Compound & Space group & System & experiment & Theory & Remark & Result \\
\hline
Lu5Sn3O & Fmmm & - & - & GGA-PBEsol & - & average DOS within approximately ±0.4 eV of the Fermi level 0.586 states/eV per atom \\
cubic LaYAl$_2$ & Fm$\bar{3}$m & - & - & r²SCAN & - & average DOS within approximately ±0.4 eV of the Fermi level 0.392 states/eV per atom \\
rhombohedral Ba$_2$AuO$_2$Cl & R$\bar{3}$m & - & - & HSE06 & - & calculated electronic band gap 3.60 eV \\
hexagonal Pd$_{16}$Te$_{15}$Cl & P$\bar{6}$m2 & - & - & LDA & - & average DOS within approximately ±0.4 eV of the Fermi level 0.543 states/eV per atom \\
orthorhombic Sn$_3$Ge$_8$Si & Pmm2 & In substitutional on Sn (next to 2 Si and 2 Sn), 1 in 12 & - & r²SCAN & - & calculated energy gap between occupied and unoccupied states 0.000 eV \\
monoclinic YInI$_6$ & C2 & isolated sheet, 1 layer & - & r²SCAN+D3(BJ) & - & electron affinity χ 4.58 eV \\
tetragonal Ba$_2$AgSbO$_6$ (100) & I4/m & 5.6 Å film & - & HSE03 & - & electron affinity χ 4.92 eV \\
Mg2In5Bi & Pbam & - & - & HSE06 & doubtful: it includes the strain energy of another functional's geometry & formation enthalpy -0.04 eV per atom \\
rhombohedral CdIn$_4$P$_4$S & R3m & Ge substitutional on In (site 4 of 4), 1 in 16 & - & r²SCAN+D3(BJ)-ATM & - & energy of substitution 1.53 eV \\
monoclinic B$_2$S$_2$O$_9$ & C2 & - & - & HSE06+D3 & - & atomic volume 10.8 Å3/atom \\
rhombohedral In$_3$Se (11$\bar{2}$0) & R$\bar{3}$m & 7.8 Å film & - & r²SCAN & - & surface energy σ 0.35 J m⁻² \\
cubic VRuIrGa & F$\bar{4}$3m & - & - & GGA-PBEsol & without LO-TO splitting & highest-frequency Γ mode without LO–TO splitting 225 1/cm \\
triclinic Ag$_2$CdSnTe$_2$SSe & P1 & - & - & GGA-PBEsol & - & onset of the high-absorption region (α ≥ 10/μm) 1.091 eV; R(589 nm) 27.87 %; index of refraction at 589 nm 2.953; Im(ñ) at 589 nm 0.866; index of refraction at 193 nm 1.579; Im(ñ) at 193 nm 2.025 \\
orthorhombic CsYbCoS$_3$ & Cmcm & neutral S vacancy (next to 2 Co), 36-atom cell & - & GGA-PBEsol & 4f moments left out & average DOS within approximately ±0.4 eV of the Fermi level 0.632 states/eV per atom; spin polarization around the Fermi energy -10.73 %; total magnetization of the cell 8.656 Bohr magnetons; largest atomic spin magnetic moment 1.754 Bohr magnetons \\
tetragonal MgSc$_2$Sn & P4/mmm & neutral interstitial B, 32-atom cell, from the pure elements & - & HSE06 & doubtful: it includes the strain energy of another functional's geometry & defect formation energy 0.82 eV \\
Ge3Si4 & I-4m2 & neutral Ge vacancy (site 4 of 4), 28-atom cell, Ge-rich & - & BEEF-vdW & doubtful: it includes the strain energy of another functional's geometry & defect formation energy 2.98 eV \\
D88 Zr$_5$Si$_3$ & - & Ta substitutional on Zr (8-fold site), 1 in 20 & - & GGA-PBEsol & - & average DOS within approximately ±0.4 eV of the Fermi level 0.521 states/eV per atom \\
orthorhombic Ge$_5$Si$_2$C & Cmm2 & As substitutional on C, 1 in 4 & - & HSE06 & doubtful: it includes the strain energy of another functional's geometry & energy of substitution -2.01 eV \\
hexagonal zinc telluride (ZnTe) & P6$_4$22 & Ni substitutional on Zn, 1 in 12 & - & r²SCAN+rVV10 & doubtful: the moment doesn't fit the electron count, so bands are partly filled on this k-mesh & total magnetization of the cell 1.86 Bohr magnetons; largest atomic spin magnetic moment 1.134 Bohr magnetons \\
tetragonal Sc$_4$Zr$_5$ (101) & I4/mmm & 8.1 Å film & - & LDA & - & average DOS within approximately ±0.2 eV of the Fermi level 1.474 states/eV per atom \\
hexagonal UPt$_2$Sn & P6$_3$/mmc & In substitutional on Sn, 1 in 8 & - & rVV10 & doubtful & energy of substitution 0.04 eV \\
monoclinic Ca$_5$MnSe$_6$ & C2/m & Br substitutional on Se (site 2 of 2), 1 in 18 & - & r²SCAN & doubtful: the moment doesn't fit the electron count, so bands are partly filled on this k-mesh & total magnetization of the cell 14.2 Bohr magnetons; largest atomic spin magnetic moment 4.580 Bohr magnetons \\
monoclinic ordered ZnSiP$_{1.5}$Sb$_{0.5}$ & C2 & - & - & HISS & - & calculated electronic band gap 1.86 eV \\
trigonal GeSiC & P$\bar{3}$m1 & neutral Si on the Ge site, 24-atom cell, from the pure elements & - & GGA-PBEsol & - & defect formation energy -0.49 eV \\
ScRhAs & P-62m & - & - & r²SCAN & - & formation enthalpy -1.23 eV per atom \\
tetragonal ditungsten boride (W$_2$B) & I4/mcm & F substitutional on B, 1 in 8 & - & LDA & doubtful: it includes the strain energy of another functional's geometry & energy of substitution 2.97 eV \\
wurtzite-stannite Cu2CdGeS4 & Pmn21 & Br substituting for S (site 2 of 3), 1 in 16 & - & MACE-MPA-0 (machine-learned potential) & - & energy of substitution 0.40 eV \\
hexagonal InAl$_2$P$_2$As & P6$_3$mc & - & - & PET-OMat-S (machine-learned potential) & - & atomic volume 23.5 Å3/atom \\
rhombohedral Cs$_2$K$_2$HgSb$_2$ & R$\bar{3}$m & - & - & HISS & - & electron band mass 0.29 mₑ \\
beta-germanium nitride & P6$_3$/m & Li substitutional on Ge, 1 in 18 & - & DD-RSH-CAM & doubtful & calculated largest spacing between adjacent energy levels near the Fermi level 2.265 eV \\
U3Sb4 & I-43d & - & ordered moment 2.36 μB (Th3P4 type, for U, U5-6 sites, net moment along [001]) & MS-PBEl & - & largest atomic spin magnetic moment 1.955 Bohr magnetons \\
VNICl$_3$ & - & S substitutional on Cl (site 3 of 3) in a sheet, 8.33% S & - & r²SCAN & doubtful & VBM depth below vacuum 6.81 eV \\